Formula & Space group & Case & Functional & Remark & Result & lab value \\
\hline
Ti$_3$Sn & Pm$\bar{3}$n & v$_{\mathrm{Ti}}^{0}$, 32-atom simulation cell, Sn-rich chemical potentials & r²SCAN & - & ΔE$_f$ 1.22 eV & - \\
Ni$_3$Au$_3$InSn$_5$ & P3m1 & - & rev-vdW-DF2 & - & density of states within about 0.4 eV of the Fermi energy 0.452 states/eV per atom & - \\
strontium orthovanadate & R$\bar{3}$m & Ir$_{\mathrm{Sr}}$ (10-fold site), 1 of 6 replaced & r2SCAN+D3(BJ) & - & net spin magnetisation per cell 3 μB & - \\
IrCu & C2/m & (100) surface, 17.1 Å film & HSE & - & theoretical bandgap energy 0.00 eV & - \\
Ru3Rh2Co5 & P3m1 & - & OFR2 & - & density of states within about 0.4 eV of the Fermi energy 1.151 states/eV per atom; DOS spin polarization near E$_F$ -6.71 %; maximum local spin moment 1.789 μB & - \\
Ba$_6$RuPtPd$_8$Au$_8$ & P2 & - & r²SCAN & - & average nearest-neighbor distance around Pt (CN = 6) 2.838 Å; average nearest-neighbor distance around Ru (CN = 6) 2.829 Å & - \\
B20 NiSi & P213 & Al substituting for Si, 1 in 16 & r2SCAN-L & doubtful: it includes the strain energy of another functional's geometry & ΔE$_{sub}$ -1.22 eV & - \\
LiZrNiIn & F$\bar{4}$3m & v$_{\mathrm{Ni}}^{0}$, 32-atom supercell, elemental reference states & HSE & doubtful: it includes the strain energy of another functional's geometry & ΔE$_f$ 2.78 eV & - \\
NiCu$_5$Al$_4$ & P3m1 & Si$_{\mathrm{Al}}$ (site 1 of 4), 3.57% Si doping & r²SCAN & doubtful: differences from other cells or methods may come from unequal k-meshes, smearings or other settings & density of states within about 0.4 eV of the Fermi energy 0.440 states/eV per atom & - \\
Al$_6$PAs$_2$Sb$_3$ & Cm & - & HSE & - & formation energy -0.44 eV per atom & - \\
CaCoNiGe$_2$ & I$\bar{4}$m2 & - & PBEsol+DMFT & - & highest long-lived on-site d-electron moment in the paramagnetic (PM) phase 0.347 μB; largest instantaneous d-electron local moment 1.420 μB & - \\
Co$_5$Cu$_2$(11$\bar{2}$0) surface & R$\bar{3}$m & 4.9 Å thin film & GGA-PBEsol & - & specific surface energy 2.60 J m-2 & - \\
HfNbNiGe$_2$ & C2/m & - & HSE & - & density of states within about 0.4 eV of the Fermi energy 0.363 states/eV per atom & - \\
CsBeCl$_3$(110) surface & C2/m & 7.0 Å thin film & GGA-PBEsol & - & theoretical lowest direct bandgap 5.414 eV & - \\
NiTaO$_4$(110) surface & I4$_1$md & 9.3 Å thin film & r²SCAN & - & CBM depth below vacuum 7.14 eV & - \\
Sr$_4$PbS$_5$ & I4/m & - & GGA-PBEsol & - & C$_{13}$ 18.38 GPa; C$_{33}$ 128.4 GPa; C$_{44}$ 23.02 GPa; polycrystalline Poisson's ratio ν (Hill average) 0.250; polycrystalline longitudinal sound velocity 4.678 km s⁻¹; speed of sound (shear waves, polycrystal) 2.700 km s⁻¹ & - \\
La$_3$GaSi(010) surface & P2$_1$/m & 4.9 Å thin film & GGA-PBEsol & - & ⟨d$_{NN}$⟩ 2.806 Å; film thickness (nucleus to nucleus) 3.162 Å; min. internuclear distance 2.499 Å & - \\
K$_2$PdF$_3$Br & Amm2 & - & GGA-PBEsol & - & formation energy -1.94 eV per atom & - \\
barium metatitanate & C222$_1$ & - & MS0 & doubtful: it includes the strain energy of another functional's geometry & formation energy -3.36 eV per atom & BaTiO3 (α): formation enthalpy -1651.8 kJ/mol, or -3.424 eV/atom (298 K) \\
Bi$_3$SbO$_2$S$_4$ & Cm & - & r²SCAN & - & formation energy -0.69 eV per atom & - \\
Ta$_2$Mo$_9$ & P$\bar{1}$ & - & GGA-PBEsol & - & density of states within about 0.4 eV of the Fermi energy 0.509 states/eV per atom & - \\
TaFeGe & P6$_3$mc & Mo$_{\mathrm{Ta}}$, 1 of 12 replaced & r²SCAN & - & ΔE$_{sub}$ 0.81 eV & - \\
CsRbMgFeH$_6$ & P3m1 & - & AM05 & doubtful & CBM effective mass 2.25 m0 & - \\
In$_8$Sn$_3$ & C2/m & - & MACE-MPA-0 (machine-learned potential) & doubtful: it relaxed to a cell whose proportions differ from the given one's by over 8% & atomic volume 27.4 Å^3/atom & - \\
Y$_3$PSb$_2$(110) surface & I4/mmm & 11.9 Å thin film & MS-B86bl & - & vacuum work function 3.88 eV & - \\
Na2ZrF6 & P-31m & neutral Na interstitial, 27-atom cell, from the pure elements & MACE-MPA-0 (machine-learned potential) & - & ΔE$_f$ -0.89 eV & - \\
AuAg$_3$ & Pnma & Hg$_{\mathrm{Au}}$, 1 of 8 replaced & HSE12 & - & density of states within about 0.4 eV of the Fermi energy 0.216 states/eV per atom & - \\
Bi2Pd & Pa-3 & Pb substituting for Bi, 1 in 16 & r²SCAN & - & ΔE$_{sub}$ 0.08 eV & - \\
gallium(III) antimonide & P4$_2$/mnm & v$_{\mathrm{Sb}}^{0}$, 32-atom host supercell & GGA-PBEsol & - & theoretical HOMO-LUMO energy gap ΔE$_{HL}$ 0.000 eV & - \\
LiNbO3-type MgTiO3 & R3c & Ir substituting for Mg, 1 in 8 & MS0 & - & net spin magnetisation per cell 0.999 μB; maximum local spin moment 0.141 μB & - \\
SrMgHfPt$_2$(100) surface & I$\bar{4}$m2 & 8.7 Å thin film & r²SCAN & - & density of states within about 0.2 eV of the Fermi energy 0.712 states/eV per atom & - \\
Ti$_4$Mo & P2$_1$/m & - & GGA-PBEsol & - & bulk modulus K 136 GPa & - \\